formula & space group & case & functional & remark & result \\
\hline
Ge–Xe pair (neutral atoms, isolated) & - & spin-polarized (unrestricted), lowest state found & scalar-relativistic ωB97M-V & unlike r2SCAN's & N$_α$ − N$_β$ at R = 0.35 Å 2; N$_α$ − N$_β$ at R = 0.4 Å 2; N$_α$ − N$_β$ at R = 0.6 Å 2 \\
H$_3$PO$_4$ attack on an InCl$_2$(H$_2$O)-AsH$_2$ cluster representing InAs with In–As bond rupture in aqueous medium & - & 3 additional explicit H₂O, etchant at 1 mol L⁻¹, path starting with binding of the new group at the metal center & ωB97M-V/C-PCM//B3LYP-D4 & this method missed its lab check; includes the metal's uptake of water; the metal may hold too few waters & complexation free energy at 25 °C (reactant complex minus separated reactants) 15.6 kJ mol⁻¹; Gibbs energy of activation Δ‡G for TS1 measured from the isolated reactants (formation of the In-O bond, 25 °C) 18.6 kJ mol⁻¹; free energy of intermediate 1 (bond not yet cleaved, new ligand other than water bound to the metal) at 25 °C with respect to the separated reactants 4.0 kJ mol⁻¹; ΔG of TS2 vs. separated reactants (H transfer, 25 °C) 77.5 kJ mol⁻¹; ΔG(IM2) relative to isolated reactants (bond unbroken, new metal-bound group other than H₂O, T = 25 °C) 4.2 kJ mol⁻¹; G(TS3, In-As breaking) − ΣG(isolated reactants) at 25 °C 25.1 kJ mol⁻¹ \\
In-site-doped In$_2$O$_3$ (Ia-3) with [Ga]/([Ga] + [In]) = 3.12% (9.5×10²⁰ cm⁻³) & - & r2SCAN cell dimensions of the dopant-free crystal, periodic neutral dopants on 6-coordinate sites with O ligands, local point group -3, spin-orbit effects excluded & LAK on r²SCAN geometries & not checked against measurements; another form is close in energy, and other methods may prefer it & ratio of free-carrier concentration in the host bands to dopant concentration 0.00 \\
amorphous In-Ga-Zn oxide (In:Ga:Zn = 2:2:1) & - & O atom (bonded to 3 In and 1 Ga; 3.89 Å from the defect) at interstitial H (charge +1; as a hydroxyl; nearest metals Ga at 2.3 Å, Ga at 2.3 Å, Zn at 2.4 Å, Zn at 2.5 Å and In at 2.6 Å) & HSE06 on r²SCAN geometries & such values missed their lab check; a learned potential made the glass; includes a lasting rearrangement of the glass & ¹⁷O quadrupolar coupling constant C_Q -2.64 MHz \\
a-WO$_3$ surface (4.1 OH nm⁻²) representing the native oxide of tungsten & - & reaction O-H* + Mo(C6H6)2 → O-Mo(C6H6)(C6H6·H)*, cell footprint 1.46 nm², gas pressure set to 10 Pa & transition-state theory on optB88-vdW//r²SCAN+rVV10 & r2SCAN+rVV10 missed its lab check on sticking probabilities; a lower path may exist; a spin crossing wasn't calculated; an electron probably moves on adsorption; may be too low, as electrons probably enter the slab's coarsely sampled conduction band; one patch of a glass that a learned potential made; the adsorbed molecule is an ion; the path was followed in a higher electronic state; with estimated vibrations & log10 of the rate constant from the adsorbed state in s⁻¹ at 250 °C 1.5 \\
the gas-phase dissociative electron attachment e⁻ + P(OH) → P + OH⁻ & - & - & ωB97M-V//ωB97X-D3(BJ) & not checked against measurements & thermochemical threshold at 0 K 2.12 eV \\
aluminum nitride (AlN) & - & antisite aluminum on the nitrogen sublattice (AlN), charge -1, spin 1/2, about Cs symmetry, nucleus: N with 4 Al at 1.84 to 1.90 Å, 3.21 Å from the atom with the most spin, mean of 2 alike & hybrid DFT (HSE06) & - & isotropic ¹⁴N hfcc 3.60 MHz; ¹⁴N anisotropic hyperfine constant b (A∥ = a + 2b) 0.64 MHz; quadrupolar coupling constant C$_Q$ for nitrogen-14 -0.84 MHz; asymmetry parameter η 0.39; Voronoi atomic spin population ρ 0.013 electrons; spin-up minus spin-down s occupation in the atom's PAW sphere 0.002 electrons \\
substitutional Ti at the Ru site 2.2 Å below the Ru/Si-terminated (110) surface of CsCl-type RuSi & - & - & rev-vdW-DF2 & - & signed vertical distance of Ti above the clean slab's top atoms -1.87 Å; deviation of the titanium atom from the regular lattice position 0.33 Å; distance from the titanium atom to its nearest ruthenium neighbor 2.47 Å; distance from the titanium atom to its nearest silicon neighbor 2.64 Å; Bader charge on Ti 1.22 e; maximum atomic displacement d$_{max}$ in the host 0.39 Å \\
N-incorporated SiO$_2$ on Si(001) & - & O atom (bonded to 2 Si at 1.63 to 1.65 Å with an angle of 122°; 5.6 Å into the amorphous SiO2 from the interface) in a stack & HSE06 ΔSCF & atoms' shifts narrowly missed their lab check; one small model of the interface & O 1s CLS vs. mean BE inside a-SiO$_2$ -0.03 eV \\
[Zn(H$_2$O)$_6$]²⁺ + C$_2$H$_7$NO = [Zn(C$_2$H$_7$NO)(H$_2$O)$_4$]²⁺ + 2 H$_2$O (aqueous) & - & ligand, in any protonation state: ethanolamine & ωB97M-V/SMD//B3LYP-D4 with 12 explicit outer waters plus a DLPNO-CCSD(T) correction found without them & the same calculation in ωB97M-V/SMD missed its lab check; the method's mean absolute error on like measurements is 2.3 log units & base-10 logarithm of the binding constant K at 25 °C 6.4 \\
4H-SiC & P63mc & interstitial Al, in the lowest form on its migration path & hybrid DFT (HSE06) & not checked against measurements & V$_{rel}$ (q = +3, E$_F$ = VBM) 11.0 Å3; defect relaxation volume in charge state +3 at E$_F$ = E$_{CBM}$ 12.1 Å3 \\
ordered Hf$_{0.5}$Zr$_{0.5}$O$_2$ & No. 4 & interstitial copper atom (Cu$_{i}$), chemically ordered alloy & DFT (r2SCAN) & the spin is unsure; a lower state may be missing & unpaired-electron count n$_{unp}$ at a net charge of +3 0.0; unpaired-electron count n$_{unp}$ at a net charge of +2 1; unpaired-electron count n$_{unp}$ at a net charge of +1 0.0; unpaired-electron count n$_{unp}$ at a net charge of -1 0.0; μ_Cu in the PAW sphere at defect charge state q = +2 0.54 μ_B \\
gas-phase DEA reaction TaF$_2$Cl$_3$ + e⁻ → TaF$_2$Cl$_2$ + Cl⁻ & - & - & B2GP-PLYP-D3(BJ)//ωB97X-D3(BJ) & not checked against measurements & thermochemical threshold at 0 K 0.57 eV \\
Sc-substituted AlN in the layered hexagonal phase, kept flat, with Sc at 50% cation-site occupancy & - & on a wurtzite-phase (0001) template at 0% epitaxial strain, single quasirandom Al$_{24}$Sc$_{24}$N$_{48}$ supercell & r²SCAN+rVV10 & not checked against measurements & a 3.385 Å; unit-cell dimension along the c axis 4.458 Å \\
gaseous ZrClBr & - & name: bromochlorozirconium & ωB97X-D3(BJ) & - & Hirshfeld charge of the zirconium atom 0.46 e; Hirshfeld charge of the chlorine atom -0.24 e; Hirshfeld charge of the bromine atom -0.22 e; Hirshfeld spin density on Zr 1.93; Hirshfeld spin density on Cl 0.03; Hirshfeld spin density on Br 0.04 \\
gas-phase reaction As(OH) → As + OH & - & - & ωB97M(2)//PBE0-D3(BJ) & not checked against measurements & bond dissociation enthalpy at 298 K 317.2 kJ mol⁻¹ \\
(001)-oriented ferroelectric PbTiO$_3$ film (P4mm) sandwiched between short-circuited VN(001) electrodes & - & 17 cation planes thick, ending in TiO2, rock-salt VN strained to fit the film, abrupt single-domain model, planes counted from the interface that the polarization points away from & r²SCAN+rVV10 & not checked against measurements; the electrode is strained by up to 5.3% & mean Bader charge per cation in cation plane 7 2.30 e; mean Bader charge per cation in cation plane 8 1.43 e; mean Bader charge per cation in cation plane 9 2.30 e; mean Bader charge per cation in cation plane 10 1.43 e; mean Bader charge per cation in cation plane 11 2.29 e; mean Bader charge per cation in cation plane 12 1.43 e \\
chlorine substituted for scandium at the coincidence-site-lattice (CSL) interface of Al$_3$Sc(111) and Ru(0001) & - & 1 solute per 0.87 nm², 3:13 surface unit cell match, twist angle 16.1°, Ru strain 2.7% and 2.7% & RPBE & the same calculation in r2SCAN missed its lab check; an idealized interface, with no sites tried inside the Ru; the conductor would break within itself first & solute-induced change in the work of separation per solute atom in the Rice-Wang model, solute on the Al$_3$Sc side after fracture (negative = embrittling) -1.76 eV \\
InGaZnO$_4$ in the amorphous phase & - & In atom (bonded to 5 O; to 6 O without the defect; 2.43 Å from the defect) at an O vacancy holding one H (charge +1; as H on metal; the missing O was bonded to 3 In and 1 Zn; nearest metals Zn at 1.9 Å, In at 2.0 Å, In at 2.4 Å, In at 2.4 Å and Ga at 3.5 Å) & DFT (r2SCAN) & not checked against measurements; a learned potential made the glass; without the cell's charged background, about 0.2 eV higher per unit of positive charge; with the core hole its sign may differ & initial-state In 1s core-level binding energy shift relative to the In average in the defect-free film 0.35 eV; In 1s binding energy shift without final-state effects, relative to the same atom in the absence of the defect 0.49 eV \\
silicon (Si) & - & indium at a substitutional site complexed with indium at a substitutional site (InSi–InSi), charge state -1, total spin 1/2, approximate point group D3d (-3m) & DD-PBE0 on HSE06 geometries & - & net spin magnetization summed over all In sites 0.47 electrons; net spin magnetization summed over all Si sites 0.53 electrons \\
Ta & Im-3m & Si on Ta's site & DFT (PBEsol) & this method missed its lab check & formation energy change ΔE$_{form}$ for a -1.5% hydrostatic change in cell volume -90 meV; formation energy change ΔE$_{form}$ for a +1.5% hydrostatic change in cell volume 85 meV; strain-induced change in formation energy, (110) biaxial strain of -2% -164 meV; strain-induced change in formation energy, (110) biaxial strain of +2% 65 meV; formation energy relative to the unstrained crystal at -1% strain under [100] uniaxial stress -23 meV; formation energy relative to the unstrained crystal at +1% strain under [100] uniaxial stress 8 meV \\
Ta at the Σ5 (001) twist grain boundary in bcc Mo & - & one solute atom per 0.99 nm² & DFT (PBEsol) & only its sign in r2SCAN was checked against measurements & Rice-Wang change in work of separation per solute atom, solute at its most stable site on either fracture surface (negative if embrittling) 0.12 eV \\
polar orthorhombic (Pca21) HfO2 with Y on 6.25% of the cation sites, Si on 3.12% of the cation sites and compensating vacancies on 1.56% of the O sites & - & stress-free, one quasi-random Hf29Y2SiO63 cell & r²SCAN+rVV10 & - & Bader charge of Y (average) 2.25 e; Bader charge of Hf (average) 2.73 e; Bader charge of Si (average) 3.30 e; Bader charge of O (average) -1.38 e \\
(O$_2$)_i in a-InZnO (In:Zn = 1:3) & - & site by a void, relaxed structure for q = 0: triplet O$_2$, r(O–Zn) = 2.47 Å at one end, no O–metal bond at the other & HISS & a learned potential made the glass; not checked against measurements, and a related check on crystals missed; one site in one model; includes a lasting rearrangement of the glass & effective two-electron correlation energy (U_eff) 0.31 eV \\